First-principles data

crystal	symmetry	case	functional	N–O bond length at the defect [Å]
HfZrO4	Pc	N on O's site next to Y on Hf's site, polar orthorhombic phase, Hf and Zr in alternate (001) planes, charge 0, at a 3-fold site of O, C1 symmetry	PBEsol at r²SCAN's lattice	1.506
ferroelectric orthorhombic HfO2	-	nearest-neighbor N_O–v_O pair, charge +3, at a 3-fold site of O, C1 symmetry	HSE06 at r²SCAN's lattice	1.492